| Compound | Symmetry | System | Theory | Remark | Result | experiment |
|---|---|---|---|---|---|---|
| fluorite-type CoSi2 | Fm-3m, No. 225 | - | GFN1-xTB (tight binding) | - | arithmetic mean of the Voigt and Reuss shear moduli 44.42 GPa; isotropic Young's modulus in the Voigt–Reuss–Hill (VRH) scheme 122.8 GPa; C11 217.6 GPa; C12 151.1 GPa; C44 53.90 GPa; νH 0.382 | Young's modulus = 160 GPa, C11 = 225 GPa (single crystal, 298 K, ultrasonic), C12 = 138 GPa (single crystal, 298 K, ultrasonic), C44 = 84 GPa (single crystal, 298 K, ultrasonic) |
| Nb3CrAl2C2 | P3m1, No. 156 | - | PET-OMat-S (machine-learned potential) | - | arithmetic mean of the Voigt and Reuss shear moduli 104.3 GPa; isotropic Young's modulus in the Voigt–Reuss–Hill (VRH) scheme 257.0 GPa; C11 289.1 GPa; C12 82.53 GPa; C13 109.7 GPa; C33 254.7 GPa | - |
| LaPtSn2Si | I4mm, No. 107 | - | PET-OMat-S (machine-learned potential) | - | arithmetic mean of the Voigt and Reuss shear moduli 32.11 GPa; isotropic Young's modulus in the Voigt–Reuss–Hill (VRH) scheme 85.56 GPa; C11 125.3 GPa; C12 59.46 GPa; C13 67.58 GPa; C33 126.7 GPa | - |
| RhCu5 | Cmmm, No. 65 | - | PET-OMat-S (machine-learned potential) | - | arithmetic mean of the Voigt and Reuss shear moduli 49.28 GPa; isotropic Young's modulus in the Voigt–Reuss–Hill (VRH) scheme 133.9 GPa; νH 0.359; longitudinal wave speed cL in a polycrystal 4.862 km/s; transverse elastic wave velocity in the polycrystal 2.280 km/s; elastic Debye temperature θD 331.2 K | - |
| NaInCr2O8 | C2/m, No. 12 | - | SevenNet-l3i5 (machine-learned potential) | - | arithmetic mean of the Voigt and Reuss shear moduli 18.46 GPa; isotropic Young's modulus in the Voigt–Reuss–Hill (VRH) scheme 45.72 GPa; νH 0.238; longitudinal wave speed cL in a polycrystal 4.019 km/s; transverse elastic wave velocity in the polycrystal 2.356 km/s; elastic Debye temperature θD 312.7 K | - |
| MnPd4Au | P-1 | - | MACE-MPA-0 (machine-learned potential) | - | arithmetic mean of the Voigt and Reuss shear moduli 48.03 GPa; isotropic Young's modulus in the Voigt–Reuss–Hill (VRH) scheme 129.7 GPa; highest zone-center phonon frequency of the computed cell 189.8 cm⁻¹; νH 0.350; longitudinal wave speed cL in a polycrystal 4.188 km/s; transverse elastic wave velocity in the polycrystal 2.012 km/s | - |
| Zr2CoPd3Ge3 | Amm2 | - | SevenNet-l3i5 (machine-learned potential) | doubtful: it relaxed to a cell whose proportions differ from the given one's by over 8% | arithmetic mean of the Voigt and Reuss shear moduli 40.23 GPa; isotropic Young's modulus in the Voigt–Reuss–Hill (VRH) scheme 110.8 GPa; νH 0.377; longitudinal wave speed cL in a polycrystal 4.828 km/s; transverse elastic wave velocity in the polycrystal 2.147 km/s; elastic Debye temperature θD 283.6 K | - |
| AlTi4W5 | P4/mmm, No. 123 | - | EAM (force field) | doubtful: it relaxed to a cell whose proportions differ from the given one's by over 8% | arithmetic mean of the Voigt and Reuss shear moduli 91.94 GPa; isotropic Young's modulus in the Voigt–Reuss–Hill (VRH) scheme 243.7 GPa; C11 321.0 GPa; C12 188.5 GPa; C13 189.1 GPa; C33 320.0 GPa | - |
| Sn2SSe | R3m | - | rVV10 | - | arithmetic mean of the Voigt and Reuss shear moduli 10.75 GPa; isotropic Young's modulus in the Voigt–Reuss–Hill (VRH) scheme 28.89 GPa; C11 55.73 GPa; C12 28.54 GPa; C13 21.41 GPa | - |
| Ba6Zn2AgIn3 | Immm, No. 71 | - | PET-OMat-S (machine-learned potential) | - | arithmetic mean of the Voigt and Reuss shear moduli 11.15 GPa; isotropic Young's modulus in the Voigt–Reuss–Hill (VRH) scheme 28.72 GPa; νH 0.288; longitudinal wave speed cL in a polycrystal 2.670 km/s; transverse elastic wave velocity in the polycrystal 1.457 km/s; elastic Debye temperature θD 145.1 K | - |
| ordered NbMo0.5W0.5S5 | P-4m2, No. 115 | - | PET-OMAD-S (machine-learned potential) | - | arithmetic mean of the Voigt and Reuss shear moduli 19.46 GPa; isotropic Young's modulus in the Voigt–Reuss–Hill (VRH) scheme 51.90 GPa; C11 89.71 GPa; C12 35.70 GPa; C13 34.91 GPa; C33 78.12 GPa | - |
| Ba2Zn7Sn | P-4m2 | - | PET-OMat-S (machine-learned potential) | - | arithmetic mean of the Voigt and Reuss shear moduli 14.28 GPa; isotropic Young's modulus in the Voigt–Reuss–Hill (VRH) scheme 38.22 GPa; C11 66.28 GPa; C12 13.63 GPa; C13 36.70 GPa; C33 49.07 GPa | - |
| CoNi5 | Amm2, No. 38 | - | PET-OMat-S (machine-learned potential) | - | arithmetic mean of the Voigt and Reuss shear moduli 83.56 GPa; isotropic Young's modulus in the Voigt–Reuss–Hill (VRH) scheme 219.9 GPa; νH 0.316; longitudinal wave speed cL in a polycrystal 5.867 km/s; transverse elastic wave velocity in the polycrystal 3.044 km/s; elastic Debye temperature θD 458.7 K | - |
| La2Pd6In | P-3m1, No. 164 | - | DFT (PBEsol) | - | arithmetic mean of the Voigt and Reuss shear moduli 33.35 GPa; isotropic Young's modulus in the Voigt–Reuss–Hill (VRH) scheme 90.84 GPa; C11 184.5 GPa; C12 82.53 GPa; C13 82.11 GPa; C33 135.4 GPa | - |
| La2GaTe | P4/mmm, No. 123 | - | PET-MAD-S 1.6 (machine-learned potential) | - | arithmetic mean of the Voigt and Reuss shear moduli 18.40 GPa; isotropic Young's modulus in the Voigt–Reuss–Hill (VRH) scheme 49.41 GPa; energy difference ΔE with respect to the Cmcm phase 91.83 meV atom⁻¹; νH 0.342 | - |
| Ba4Zn6TlSiSn8 | I-42m | - | PET-OMat-S (machine-learned potential) | - | arithmetic mean of the Voigt and Reuss shear moduli 15.13 GPa; isotropic Young's modulus in the Voigt–Reuss–Hill (VRH) scheme 40.34 GPa; C11 60.94 GPa; C12 29.98 GPa; C13 30.06 GPa; C33 60.10 GPa | - |
| PbGe8Si3 | P3m1, No. 156 | - | MACE-MPA-0 (machine-learned potential) | - | arithmetic mean of the Voigt and Reuss shear moduli 34.67 GPa; isotropic Young's modulus in the Voigt–Reuss–Hill (VRH) scheme 88.95 GPa; C11 116.1 GPa; C12 44.73 GPa; C13 39.03 GPa; C33 137.4 GPa | - |
| C6H9GaF3NO | P21/c | - | r2SCAN+D3(BJ) | - | arithmetic mean of the Voigt and Reuss shear moduli 7.24 GPa; isotropic Young's modulus in the Voigt–Reuss–Hill (VRH) scheme 18.70 GPa; νH 0.291 | - |
| ScTi3Bi2P2 | P-3m1 | P3m1 order with 2% unlike pairs | PET-OMAD-S (machine-learned potential) | - | arithmetic mean of the Voigt and Reuss shear moduli 51.46 GPa; isotropic Young's modulus in the Voigt–Reuss–Hill (VRH) scheme 131.6 GPa; highest zone-center phonon frequency of the computed cell 405.0 cm⁻¹; νH 0.279; longitudinal wave speed cL in a polycrystal 4.796 km/s; transverse elastic wave velocity in the polycrystal 2.656 km/s | - |
| Cs2KMoBr6 | Fm-3m | - | HSE06 hybrid DFT | - | arithmetic mean of the Voigt and Reuss shear moduli 6.22 GPa; isotropic Young's modulus in the Voigt–Reuss–Hill (VRH) scheme 16.40 GPa; C11 34.69 GPa; C12 5.13 GPa; C44 3.18 GPa; νH 0.318 | - |
| VPdS2 | P-6m2 | - | MACE-MPA-0 (machine-learned potential) | - | arithmetic mean of the Voigt and Reuss shear moduli 27.27 GPa; isotropic Young's modulus in the Voigt–Reuss–Hill (VRH) scheme 74.45 GPa; C11 108.2 GPa; C12 50.68 GPa; C13 65.09 GPa; C33 367.5 GPa | - |
| LuCu2As2 | P-3m1, No. 164 | - | MACE-MPA-0 (machine-learned potential) | - | arithmetic mean of the Voigt and Reuss shear moduli 34.15 GPa; isotropic Young's modulus in the Voigt–Reuss–Hill (VRH) scheme 91.85 GPa; C11 157.1 GPa; C12 63.86 GPa; C13 68.67 GPa; C33 173.4 GPa | - |
| CuAgHgSnTe4 | I-4, No. 82 | - | SevenNet-0 (machine-learned potential) | - | arithmetic mean of the Voigt and Reuss shear moduli 8.74 GPa; isotropic Young's modulus in the Voigt–Reuss–Hill (VRH) scheme 24.46 GPa; C11 49.28 GPa; C12 37.63 GPa; C13 36.26 GPa; C33 45.35 GPa | - |
| SrInVF6 | P312, No. 149 | - | SevenNet-l3i5 (machine-learned potential) | - | arithmetic mean of the Voigt and Reuss shear moduli 6.69 GPa; isotropic Young's modulus in the Voigt–Reuss–Hill (VRH) scheme 18.28 GPa; C11 46.09 GPa; C12 37.15 GPa; C13 12.91 GPa; C33 21.03 GPa | - |